Calculated properties

Calculations on Cd3LaZr2 (P4/mmm) with DFT-LDA (remark: doubtful: it includes the strain energy of another functional's geometry) yield a formation energy of -0.17 eV/atom.